DFT results

According to DFT-PBE, Bi substituting for Si (site 2 of 3) in Sn2Si3C5 (R3m) (1 in 9) (remark: doubtful: it includes the strain energy of another functional's geometry) has a ΔE$_{sub}$ of 3.73 eV. At the rev-vdW-DF2 level, Bi on the Mo site in 2H-MoSe$_{2}$ (1 out of 8) shows a ΔE$_{sub}$ of 5.10 eV. According to WC, Ti on the W site in MoWN$_{2}$ (#194) (1 out of 8) (remark: doubtful: it includes the strain energy of another functional's geometry) has a ΔE$_{sub}$ of -3.64 eV. According to DFT-PBE, W on the In site in InAlO$_{3}$ (#161) (1 out of 8) (remark: doubtful: it includes the strain energy of another functional's geometry) has a ΔE$_{sub}$ of 2.11 eV. According to PET-OMat-S (machine-learned potential), Ba on the Sr site in PtSrSi (#198) (1 out of 8) has a ΔE$_{sub}$ of 0.22 eV. According to revPBE+D3(BJ), Sn on the Sb site in Sb$_{2}$Te$_{3}$ (#166) (biaxial ε$_{∥}$ = -1% on (0001), doping level 1/14) (remark: doubtful: it includes the strain energy of another functional's geometry) has a ΔE$_{sub}$ of -0.41 eV. According to MACE-MPA-0 (machine-learned potential), substitutional Pd in fcc Cu (1 out of 27) has a ΔE$_{sub}$ of -0.37 eV. According to r2SCAN+D3(BJ)-ATM, As on the S site (site 1 of 3) in ZrHf$_{2}$S$_{6}$ (#164) (1 out of 24) has a ΔE$_{sub}$ of 3.04 eV. According to PET-OMAD-S (machine-learned potential), Hf on the Y site (10-fold site) in Y$_{4}$As$_{2}$S$_{3}$ (#187) (1 out of 12) has a ΔE$_{sub}$ of 1.29 eV. At the DFT (LDA) level, P on the Se site in stannite-type SnZnCu$_{2}$Se$_{4}$ (1 out of 16) (remark: doubtful: it includes the strain energy of another functional's geometry) shows a ΔE$_{sub}$ of 0.71 eV. At the PET-MAD-S 1.6 (machine-learned potential) level, N substituting for Ga (next to 2 Ge) in Ga13Ge2 (R-3m) (1 in 26) shows a ΔE$_{sub}$ of 1.21 eV. At the SevenNet-0 (machine-learned potential) level, F substituting for O (site 1 of 3) in BaSrTa2O6 (P4/mmm) (1 in 24) shows a ΔE$_{sub}$ of 1.56 eV. According to PW91, In substituting for Si in Zn2SiO4 (I-42d) (1 in 4) has a ΔE$_{sub}$ of 6.54 eV. According to BLYP, S on the C site in TaScC$_{2}$ (#166) (1 out of 14) (remark: doubtful: it includes the strain energy of another functional's geometry) has a ΔE$_{sub}$ of -0.57 eV. According to DFT-PBEsol, Bi on the Ge site (site 3 of 3) in SnSi$_{4}$C$_{2}$Ge$_{3}$ (#8) (1 out of 9) has a ΔE$_{sub}$ of 1.55 eV. According to DFT (LDA), Sb on the Si site in Ge$_{3}$Si$_{3}$N$_{8}$ (#174) (1 out of 6) (remark: doubtful) has a ΔE$_{sub}$ of 6.44 eV. According to DFT-PBEsol, Al on the Co site in CuCoBC (#38) (1 out of 8) has a ΔE$_{sub}$ of 0.05 eV. According to DFT-PBEsol, Ge on the Ga site in Ga$_{2}$AlIn$_{3}$P$_{3}$As$_{3}$ (#8) (1 out of 8) (remark: doubtful) has a ΔE$_{sub}$ of 1.16 eV. According to PET-OMAD-S (machine-learned potential), Hf on the Zr site in Ti$_{3}$ZrSi$_{4}$ (#6) (1 out of 4) has a ΔE$_{sub}$ of 0.20 eV. At the DFT-PBE level, Ga on the Zn site in Al$_{5}$Zn$_{2}$ (#12) (1 out of 10) shows a ΔE$_{sub}$ of 0.05 eV. At the PBEsol+D3(BJ) level, Bi substituting for Se (3-fold site) in Sb4Se3Te3 (P-1) (1 in 9) (remark: doubtful: it includes the strain energy of another functional's geometry) shows a ΔE$_{sub}$ of 0.61 eV. At the rev-vdW-DF2 level, Mn on the Sn site (site 3 of 4) in SnGe (#156) (1 out of 16) (remark: doubtful: it includes the strain energy of another functional's geometry) shows a ΔE$_{sub}$ of 1.30 eV. According to DFT-r2SCAN, Cd substituting for Bi in Laves phase CsBi2 (Fd-3m) (1 in 16) (remark: doubtful: it includes the strain energy of another functional's geometry) has a ΔE$_{sub}$ of 0.54 eV. According to PET-OMat-S+D3(BJ) (machine-learned potential), As on the Se site (site 1 of 3) in Sn$_{4}$HfS$_{7}$Se$_{3}$ (#1) (1 out of 6) has a ΔE$_{sub}$ of 1.45 eV.